Task: estimate the r²SCAN result for Hf2TiPd2Ni2Sb4 in Pm (at 4 GPa).
Answer: theoretical band gap 0.00 eV

Q: What does PBEsol give for monoclinic Ba2GaSe4 in P2_1/c (remark: without LO-TO splitting)?
A: The highest zone-center phonon is 274 cm⁻¹.

Q: What does vdW-DF2 give for tetragonal Mg2GdAg in I4/mmm?
A: The magnetic moment is 0.00 μB per atom.

Task: estimate the HSE06 result for γ-silicon nitride in Fd-3m (-1.5% equibiaxial strain in (111)).
Answer: onset of strong absorption (10 per μm) 7.487 eV, reflectance at 589 nm 12.91 %, refractive index at 589 nm 2.122, extinction coefficient at 589 nm 0.000, refractive index at 193 nm 2.450 and extinction coefficient at 193 nm 0.026
When unstrained Si3N4 (amorphous, noncrystalline) is measured, the refractive index is 1.998 (at 1240 nm).

Q: What does PBEsol give for tetragonal CoRu8 in I4/mmm?
A: The density is 12.28 g/cm³, the mean distance to the nearest neighbour is 2.623 Å, the lattice constant a is 7.923 Å, the lattice constant c is 3.736 Å and the mean distance from the Ru site to its 12 nearest neighbours is 2.643 Å.

Q: What does r2SCAN+D3(BJ) give for triclinic C17H10N5O8Se4 in P-1?
A: The formation energy is -0.10 eV per atom.

Q: What does PBEsol give for Ag2Zn2F7 in C2/m (remark: without LO-TO splitting)?
A: The highest zone-center phonon is 528 cm⁻¹.

Q: What does HSE06 give for orthorhombic Cd3Zn2Se2Te3 in Imm2?
A: The theoretical smallest direct gap is 1.487 eV.

Task: estimate the r²SCAN result for cubic Fe7Ni in Fm-3m (remark: not the ground state).
Answer: spin polarisation near the Fermi level -72.75 % and largest spin moment on one atom 2.918 μB

Task: estimate the GLLB-SC result for orthorhombic Cd2BeS2Se in Imm2.
Answer: electron effective mass 0.20 electron masses

Task: estimate the rMS-RPBEl result for monoclinic MoMnF5 in C2/c.
Answer: theoretical band gap 1.93 eV

Task: estimate the r2SCAN+rVV10 result for Sn3Si3C4Ge2 in P3m1 (at 2 GPa).
Answer: change in volume -2.175 %